The reaction O-[C4H12NSi]* + Mo(NtBu)2(NMe2)2 → O-Mo(NtBu)2(NMe2)* + [C4H12NSi]NMe2 (Mo(NtBu)2(NMe2)2 = bis(tert-butylimido)bis(dimethylamido)molybdenum) at a full inhibitor layer of bis(dimethylamino)dimethylsilane (bound by SiMe2(NMe2)2 + H* → SiC4H12N* + C2H7N; 2.1 per nm²) on amorphous SiO2 with 4.1 OH per 100 Å² of surface (1.45 nm² cell, gas at 10 Pa) was studied in transition-state theory on optB88-vdW//r2SCAN+rVV10 (remark: not checked against measurements; from a constrained structure, not a true saddle; one patch of a glass that a learned potential made; the slab has a lower form; with estimated vibrations), where its log10 of the site-normalised net rate (s⁻¹) at 150 °C, parallel reactions not considered equals -20.9, its log10 of the site-normalised net rate (s⁻¹) at 250 °C, parallel reactions not considered equals -18.4 and its log10 of the site-normalised net rate (s⁻¹) at 350 °C, parallel reactions not considered equals -16.7. Within optB88-vdW//rev-vdW-DF2, Mo(PF3)6 adsorbate on Mo3Si(110), Si-terminated (remark: the same calculation in rev-vdW-DF2 missed its lab check on binding energies) is found to have a harmonic Gibbs free energy of adsorption at 10 Pa and 200 °C of 0.75 eV, a harmonic Gibbs free energy of adsorption at 10 Pa and 300 °C of 1.04 eV and a harmonic Gibbs free energy of adsorption at 10 Pa and 400 °C of 1.33 eV. the gas-phase dissociative ionization e⁻ + SiH(vinyl) → Si(vinyl) + H⁺ + 2 e⁻ was studied in r2SCAN-D4//ωB97X-D3(BJ) (remark: not checked against measurements), where its thermochemical threshold E_th(0 K) equals 16.62 eV. the dipolar dissociation (DD) channel e⁻ + RhCl4 → Cl⁻ + [RhCl3]⁺ + e⁻ (gas phase) was studied in B2GP-PLYP-D3(BJ)//ωB97X-D3(BJ) (remark: not checked against measurements; a ground state's spin is unsure), where its thermochemical threshold E_th(0 K) equals 8.31 eV. Within rev-vdW-DF2//r2SCAN+rVV10, (2×1)-reconstructed Si(100) with one H on every dimer atom after H→Cl exchange of 5.1 per nm² (1.18 nm² cell) (remark: r2SCAN+rVV10 missed its lab check on level shifts) is found to have a vacuum level offset between the modified and unmodified surfaces (modified minus unmodified), referenced to the bulk-like region of the slab of 0.86 eV. Within r2SCAN, I on O's site at the prismatic stacking fault on (11-20) in ZnO [P63mc] (with a shift of 1/2[1-101], charge +1) (remark: not checked against measurements) is found to have a ΔE_seg (site adjacent to the fault plane, nearest position, negative = segregation favored) of -0.652 eV. Within scalar-relativistic r2SCAN, the Te + Lu system (two neutral atoms in free space) (lowest electronic state found) is found to have an E(HOMO) at a distance of 0.4 Å of -3.57 eV, an E(HOMO) at a distance of 0.45 Å of -4.66 eV, an E(HOMO) at a distance of 0.5 Å of -4.76 eV, an E(HOMO) at a distance of 0.6 Å of -4.77 eV, an E(HOMO) at a distance of 0.7 Å of -4.85 eV and an E(HOMO) at a distance of 0.8 Å of -5.19 eV. Within TASK, a stack of Al2O3 on As-terminated In0.5Ga0.5As(001) (interface 2, the lower As-terminated (001) face of In0.5Ga0.5As against Al2O3) (remark: one small model of the interface; the alloy is an ordered stand-in; the same calculation in HSE06 missed its lab check) is found to have a ΔE_V = E_V(In0.5Ga0.5As) − E_V(a-Al2O3) of 3.31 eV and a height of the amorphous Al2O3 conduction band edge above that of In0.5Ga0.5As of 1.98 eV. The etch step *ZrCl + *O + HCl(g) → *ZrCl-Cl + *O-H (HCl splitting its H-Cl bond; once the site has reacted with 1 HCl) on bare m-ZrO2(-111) surface (1.33 nm² cell) was studied in ωB97M-V//r2SCAN+rVV10 (remark: not checked against measurements), where its reaction energy relative to the separated reactants equals -0.87 eV. CsCl-type AgSc was studied in r2SCAN (remark: not checked against measurements), where its total Fermi surface area, summed over both spins equals 31.0 Å⁻², its average Fermi velocity equals 5.85 ×10⁵ m/s and its N(E_F) equals 0.681 states/(eV atom). Within PBE0-D3(BJ)//ωB97X-D3(BJ), the reactant complex of the gas-phase ligand exchange Ti(N(CH3)2)4 + AlH3 → TiH(N(CH3)2)3 + AlH2(N(CH3)2) (singlet) (remark: not checked against measurements) is found to have a ΔH_298 with respect to the isolated reactants of -135.2 kJ/mol. Within r2SCAN+rVV10//rev-vdW-DF2, Al(CH2CHCH2)(C2H5)2* → Al(CH2CHCH2)(C2H5)* + C2H5* on Al/Rh-terminated RhAl(110) (remark: the same calculation in rev-vdW-DF2 missed its lab check) is found to have an activation energy (E_a) relative to the adsorbed reactant state of 0.26 eV and an apparent activation barrier, referenced to the gas-phase reactant of -2.42 eV.